MS0 predicts that AgHg₂InSe₄ (space group I4̄2m, no. 121) has a volume of 28.6 Å³ per atom.

r2SCAN+SOC predicts that TaTiCo (space group Ima2) has a volume of 14.8 Å³ per atom.

DFT (PBEsol) gives Ca₂Y₄SO₇ (space group R3m, no. 160) a volume of 16.4 Å³ per atom.

r2SCAN+rVV10 predicts that SrPb₃O₄ (space group Pm, no. 6) has a volume of 18.1 Å³ per atom.

HSE06+D3(BJ) predicts that Hf₂GeS₄Se₂ (space group Cm, no. 8) (uniaxially strained by -1.5% along [010]) has a volume of 21.8 Å³ per atom.

optPBE-vdW gives BeZnPb2SbPAs2 (space group P1) a volume of 26.9 Å³ per atom.

HSE06 hybrid DFT gives K₂HgTe₂ (space group I4/mmm, no. 139) a volume of 47.2 Å³ per atom.

HISS predicts that AgCd₂GaTe₄ (space group Pmn2₁, no. 31) has a volume of 32.6 Å³ per atom.